Calculated properties

DD-r2SCANH with spin-orbit coupling predicts that BiRbP2O7 (P1) has a smallest vertical gap relative to the band gap Eg, both from DD-r2SCANH of 0.12 eV.